First-principles data

1. glassy InGaZnO$_4$, O atom (bonded to 1 In and 2 Ga; 2.77 Å from the defect) at interstitial H (charge +1; as a hydroxyl; nearest metals Ga at 2.4 Å, In at 2.5 Å, In at 2.7 Å, In at 2.9 Å and In at 3.0 Å): r²SCAN (remark: such values missed their lab check; a learned potential made the glass) electric quadrupole coupling constant C_Q of the O-17 nucleus 5.35 MHz, EFG asymmetry parameter η 0.12